Simulation summary

amorphous indium-zinc oxide (1:3 In:Zn), O atom (neighbours Zn at 1.97 Å (which has 4 O), In at 2.04 Å (4 O), In at 2.10 Å (6 O); 2.36 Å from the defect) at interstitial H (charge -1; as H on metal; nearest metals Zn at 1.6 Å, Zn at 1.7 Å, Zn at 2.0 Å, Zn at 2.6 Å and Zn at 3.4 Å) / r²SCAN (remark: not checked against measurements; a learned potential made the glass; usually not the lowest form at this charge; without the cell's charged background, about 0.2 eV higher per unit of positive charge; with the core hole its sign may differ) / initial-state chemical shift of the O 1s binding energy from its mean in the defect-free film: -0.50 eV / defect-induced initial-state shift in the O 1s binding energy of the same atom: -0.74 eV
O diffusion along the Σ19 (331)[1-10] symmetric tilt grain boundary in fcc Cu / GGA-PBEsol (remark: the same calculation in r2SCAN missed its lab check) / E(substitutional O) − E(most stable O state there): 0.48 eV / energy of O in the interstitial position above its ground-state configuration there: 0.00 eV
hexagonal C1 Mo1 (P6̄m2, No. 187), vacancy-mediated Hf diffusion, Mo-site substitutional–vacancy pair, vacancy also on the Mo site / RPBE on r2SCAN geometries (remark: not checked against measurements; activation energies built on it missed their lab check) / activation energy for migration within the (001) plane: 2.94 eV / upper bound on the 3D migration barrier: 3.02 eV / maximum saddle-point energy of the dopant-moving jumps, with the lowest dopant–vacancy pair as zero: 1.68 eV
F-terminated amorphous HfO₂ (6.7 F nm⁻²), C atom (bonded to 3 H and In, and to Hf of the surface) of intact adsorbed InMe3, 0.84 nm⁻² coverage / r2SCAN ΔSCF on r2SCAN+rVV10 geometries (remark: its lab check passed, but had no case like this; one small patch, and a learned potential made the glass; the surface is metastable, as it has a lower form) / binding energy Eb of the carbon 1s level with respect to the vacuum level of the surface without adsorbates (calibrated to one measured line): 289.22 eV
gas-phase dissociative electron attachment e⁻ + CoCp(CO)(CNMe) → Co(CO)(CNMe)⁻ + Cp, CNMe: methyl isocyanide / B2GP-PLYP-D3(BJ)//ωB97X-D3(BJ) (remark: not checked against measurements; the double hybrid and the other functionals disagree; a ground state's spin is unsure) / thermochemical reaction threshold ΔE(0 K): 4.21 eV
SiH₃N(CH₃)₂(ads) → N(CH₃)₂(ads) + SiH₃(ads) on Si-terminated TiSi₂(111) (C54 phase) precovered with 10.3×10¹⁴ Cl atoms/cm², surface cell area 1.36 nm² / harmonic transition-state theory on r2SCAN+rVV10//rev-vdW-DF2 (remark: the same calculation in rev-vdW-DF2 missed its lab check on clean surfaces' barriers; the surface itself rearranges; the layer rearranges into a lower form than its reference; it may split as it lands; the layer has a lower arrangement that the search missed; the barrier may be too high, as the path starts above the reactants' lowest state; counts from the reactant's rearranged layer; the top may be too high, as its layer is in a higher form than the reactant's; may include a further rebuilding of the surface; DFT didn't follow the whole path; may be too fast, as any rise to the separated fragments isn't counted) / log10(k1/s⁻¹), forward step, T = 200 °C: -19.5 / log10(k1/s⁻¹), forward step, T = 300 °C: -14.3 / log10(k1/s⁻¹), forward step, T = 400 °C: -10.6
reconstructed adsorbate-free β-Si₃N₄(0001), one impact of a neutral 35 eV Ar atom, incidence 0° from the normal, target 0.1 Å from the outermost atom, N, straight path 0.10 Å from N at the top and 1.47 Å from Si located 0.6 Å below the top, T_slab = 0 K, at the projectile's maximum-force instant / PBEsol on r2SCAN geometries (remark: not checked against measurements; one trajectory, not a mean) / potential energy relative to the slab at rest and the projectile at infinity: 9.37 eV
gas-phase dissociative ionization e⁻ + PtMe3(NH2) → PtMe3⁺ + NH2 + 2 e⁻ / B2GP-PLYP-D3(BJ)//ωB97X-D3(BJ) (remark: not checked against measurements) / thermochemical reaction threshold ΔE(0 K): 9.05 eV